DFT results

RPBE//rev-vdW-DF2 run on reaction Ir(acac)(CO)2* → Ir(CH3C(O)CC(CH3)O)(CO)2* + H* on Ir(211), acac: acetylacetonate (remark: this method puts whole depositions too far uphill) finished: ΔrE for separately adsorbed species = -0.58 eV
optB88-vdW//rev-vdW-DF2 run on the reaction N(CH3)2* → CH3NCH2* + H* on Si-terminated ZrSi2(021) (axes c < a < b) (remark: not checked against measurements) finished: ΔrE for separately adsorbed species = 0.32 eV
rev-vdW-DF2 run on scission of SiCl2I* into SiCl2* and I* on the (100) face of the δ phase of Ni2Si terminated by Ni (axes b < a < c) (remark: not checked against measurements; a bond is so stretched that an adsorbate may be little more than its pieces) finished: ΔrE for separately adsorbed species = -0.35 eV
optB88-vdW//rev-vdW-DF2 run on Ta(CH3)3Cl2* + Al(CH3)2Cl* → Ta(CH3)3Cl* + Al(CH3)2Cl2* on Al3Ta(110) (Al termination) (remark: this method puts whole depositions too far uphill; an adsorbed state has a lower form, perhaps behind a barrier) finished: ΔrE for separately adsorbed species = -1.57 eV
r²SCAN+rVV10//rev-vdW-DF2 run on elementary step SiF2N(CH3)2* → SiFN(CH3)2* + F* over the silicon-terminated (021) facet of C49-phase TiSi2 (axis convention a < c < b) (remark: not checked against measurements) finished: ΔrE for separately adsorbed species = 0.03 eV
optB88-vdW//rev-vdW-DF2 run on elementary step RuOF* → RuF* + O* on N-covered Ru(0001) with 5.9 preadsorbed N atoms per nm², supercell area of 1.02 nm² (remark: this method puts whole depositions too far uphill) finished: ΔrE for separately adsorbed species = -0.44 eV
RPBE//rev-vdW-DF2 run on Si2Cl6* → SiCl2SiCl3* + Cl* on Co/Si-terminated CoSi(100) (remark: not checked against measurements; an adsorbate has partly split) finished: ΔrE for separately adsorbed species = -0.86 eV
r²SCAN+rVV10 run on Ag(111) with 0.9×10¹⁴ cm⁻² Cl adsorbed on the terrace, etch step *Ag + *Cl → AgCl(g) (the Ag is an adatom, and takes Cl from the terrace), 1.15 nm² supercell (remark: not checked against measurements) finished: reaction energy including product desorption = 2.46 eV, reaction energy to the adsorbed products, before desorption = 0.02 eV, E_des(product) = 2.44 eV
rev-vdW-DF2 run on the reaction SiF* → F* + Si* on Mo(321) (remark: not checked against measurements) finished: ΔrE for separately adsorbed species = -0.71 eV
HSE06-D3(BJ)//r²SCAN+rVV10 run on Si(100)-2×1:Cl, with a single Cl on every dimer atom, reaction SiH3Cl → SiH3* + Cl* (opening one of the surface's Si-Si bonds), surface cell area 1.18 nm² (remark: not checked against measurements) finished: E(adsorbed products) − E(separated reactants) = 1.47 eV
optB88-vdW//rev-vdW-DF2 run on TaF3* → TaF2* + F* on the Si-terminated TaSi2(10-12) surface (remark: this method puts whole depositions too far uphill) finished: ΔrE for separately adsorbed species = -0.13 eV
r²SCAN+rVV10//rev-vdW-DF2 run on bond scission in CH2CHCHCH* yielding CHCHCHCH* + H* on hexagonal MoSi2(10-11) terminated by Si atoms (remark: not checked against measurements) finished: ΔrE for separately adsorbed species = -0.24 eV